Simulation summary

monoclinic ScLuO3 (001) [C2/m] (11.7 Å thick film) was studied in PW91, where its electron affinity equals 2.18 eV.
Co4Ag3Pd [R-3m] was studied in EAM (force field) (remark: doubtful: the cell and its end members may not have kept one structure), where its ΔE_mix vs. R-3m CoAg and R-3m CoPd equals 17.11 meV per atom.